At the AM05 level, Pd2AuIn (space group P4/mmm) shows a N(E) within ~0.2 eV of E_F of 0.182 states/eV per atom.
According to HSE06, hexagonal ZnAuNd2Si2 (space group P-6m2) has a N(E) within ~0.2 eV of E_F of 1.055 states/eV per atom, a spin polarization around the Fermi energy of 92.11 % and a highest spin moment of any atom of 3.560 Bohr magnetons.
According to HSE06, TiGaSi (space group Cmcm) (at 3 GPa) has a N(E) within ~0.2 eV of E_F of 0.331 states/eV per atom.
According to LDA, Nb3Au (space group P4/mmm) has a N(E) within ~0.2 eV of E_F of 0.940 states/eV per atom and an average band velocity magnitude at E_F of 3.667 10⁵ m/s.
At the PBEsol level, Cu2IrHg (space group P4/mmm) shows a N(E) within ~0.2 eV of E_F of 0.560 states/eV per atom, an average band velocity magnitude at E_F of 4.474 10⁵ m/s, a G_VRH of 63.79 GPa, a VRH Young's modulus of 172.1 GPa, a C11 of 255.8 GPa and a C12 of 167.5 GPa.
At the MS-PBEl level, hexagonal W3Mo2N5 (space group P-6m2) shows a N(E) within ~0.2 eV of E_F of 0.561 states/eV per atom.
At the PBEsol level, rhombohedral Pt3Co (space group R-3m) shows a N(E) within ~0.2 eV of E_F of 1.124 states/eV per atom, an average band velocity magnitude at E_F of 4.138 10⁵ m/s, a spin polarization around the Fermi energy of -20.39 % and a highest spin moment of any atom of 1.989 Bohr magnetons. Experimentally, Pt3Co (Cu3Au type, Pm-3m) has an ordered moment of 1.64 μB (for Co, atomically ordered).
At the HSE06 level, tetragonal Ru2La2GeSi (space group P4mm) (pressurized to 6 GPa) shows a N(E) within ~0.2 eV of E_F of 0.634 states/eV per atom.
At the HSE06 level, tetragonal Al2Co5La (space group I4/mmm) shows a N(E) within ~0.2 eV of E_F of 0.451 states/eV per atom, a spin polarization around the Fermi energy of -25.92 % and a highest spin moment of any atom of 1.965 Bohr magnetons.
At the PBEsol level, Ta2W2MoN5 (space group P3m1) shows a N(E) within ~0.2 eV of E_F of 0.409 states/eV per atom, a G_VRH of 203.2 GPa, a VRH Young's modulus of 516.9 GPa, a C11 of 672.7 GPa, a C12 of 188.2 GPa and a C13 of 232.1 GPa.
At the HSE06 level, cubic GaFeGe (space group F-43m) (remark: doubtful: a missing or small moment may come from starting with too little spin, or none) shows a N(E) within ~0.2 eV of E_F of 0.702 states/eV per atom and an average band velocity magnitude at E_F of 5.435 10⁵ m/s.
According to HSE06, monoclinic TiMo2HfN2 (space group Pm) (at the lattice parameters of HfZr2TiN2) has a N(E) within ~0.2 eV of E_F of 0.507 states/eV per atom.
At the OFR2 level, trigonal SnHfSe2Te2 (space group P-3m1) (-3.6% strain applied along the [0001] axis) shows a N(E) within ~0.2 eV of E_F of 0.153 states/eV per atom.
At the r²SCAN level, tetragonal Cu4PtIrMg2 (space group I4/mmm) shows a N(E) within ~0.2 eV of E_F of 0.299 states/eV per atom.
According to LDA, tetragonal Rh2BaSb2 (space group I4/mmm) has a N(E) within ~0.2 eV of E_F of 0.903 states/eV per atom.
According to PBEsol, zinc-blende SnGe (pressurized to 2 GPa) has a N(E) within ~0.2 eV of E_F of 0.033 states/eV per atom.
At the sX-LDA level, trigonal Ge3S4Te2 (space group P3m1) (at the lattice parameters of Sn3S4Te2) shows a N(E) within ~0.2 eV of E_F of 0.319 states/eV per atom.
At the PBEsol level, tetragonal Y2SbO2 (space group I4/mmm) (at the lattice parameters of Y2BiO2) shows a N(E) within ~0.2 eV of E_F of 0.133 states/eV per atom.
At the r²SCAN level, C54 titanium digermanide shows a N(E) within ~0.2 eV of E_F of 0.334 states/eV per atom.
According to HSE06, tetragonal GaZn2CaSi (space group I-4m2) has a N(E) within ~0.2 eV of E_F of 0.173 states/eV per atom.
According to PBEsol, rhombohedral ZnCuLi3Hf (space group R3m) has a N(E) within ~0.2 eV of E_F of 0.241 states/eV per atom, a G_VRH of 34.00 GPa, a VRH Young's modulus of 86.22 GPa, a C11 of 116.3 GPa, a C12 of 48.97 GPa and a C13 of 37.48 GPa.
According to BEEF-vdW, rhombohedral SnPdAg (space group R-3m) has a N(E) within ~0.2 eV of E_F of 0.386 states/eV per atom.
According to revTPSS, tetragonal SnAgNiPd (space group I-4m2) has a N(E) within ~0.2 eV of E_F of 0.479 states/eV per atom and an average band velocity magnitude at E_F of 7.434 10⁵ m/s.
According to LDA, rhombohedral ZnMnSe2 (space group R-3m) (remark: not the ground state) has a N(E) within ~0.2 eV of E_F of 0.365 states/eV per atom, an average band velocity magnitude at E_F of 3.667 10⁵ m/s, a spin polarization around the Fermi energy of 12.58 % and a highest spin moment of any atom of 4.519 Bohr magnetons.
At the optPBE-vdW level, LaPdGeO (space group P4/nmm) shows a N(E) within ~0.2 eV of E_F of 0.324 states/eV per atom.
According to r²SCAN+D3(BJ), D022 Pt3V (-0.75% strain applied along the [110] axis) has a N(E) within ~0.2 eV of E_F of 0.738 states/eV per atom, an average band velocity magnitude at E_F of 4.108 10⁵ m/s, a spin polarization around the Fermi energy of 39.93 %, a highest spin moment of any atom of 1.254 Bohr magnetons, an elastic strain energy of 0.983 meV per atom and a uniaxial tensile stress (negative in compression) of -3.057 GPa. Measurements on unstrained Pt3V (phase not stated) find an ordered moment of 1 μB (for V, 1.7 K, atomically ordered).
At the HSE06 level, tetragonal Pt2YSi2 (space group I4/mmm) shows a N(E) within ~0.2 eV of E_F of 0.455 states/eV per atom.
According to r²SCAN+D3(BJ), trigonal VWS3Se (space group P3m1) (+1.5% (0001) biaxial strain, out-of-plane dimension fixed) has a N(E) within ~0.2 eV of E_F of 0.241 states/eV per atom, a spin polarization around the Fermi energy of -39.00 %, a highest spin moment of any atom of 1.026 Bohr magnetons, an elastic strain energy of 6.311 meV per atom and an average in-plane stress (tensile positive) of 3.426 GPa.
At the LDA level, cubic MoZr2Ti (space group Fm-3m) shows a N(E) within ~0.2 eV of E_F of 1.897 states/eV per atom, an average band velocity magnitude at E_F of 3.496 10⁵ m/s, a G_VRH of 18.31 GPa, a VRH Young's modulus of 52.59 GPa, a C11 of 171.7 GPa and a C12 of 120.6 GPa.
According to r²SCAN+rVV10, TiPdNiAl (space group F-43m) has a N(E) within ~0.2 eV of E_F of 0.805 states/eV per atom and an average band velocity magnitude at E_F of 3.305 10⁵ m/s.
At the HSEsol level, ZrIn3 (space group I4/mmm) (+2.4% biaxial strain in the (001) plane) shows a N(E) within ~0.2 eV of E_F of 0.333 states/eV per atom, an average band velocity magnitude at E_F of 7.039 10⁵ m/s, an elastic strain energy of 15.21 meV per atom and an average in-plane stress (tensile positive) of 4.586 GPa.
At the HISS level, tetragonal InAlZr2 (space group I4/mmm) shows a N(E) within ~0.2 eV of E_F of 0.478 states/eV per atom and an average band velocity magnitude at E_F of 6.101 10⁵ m/s.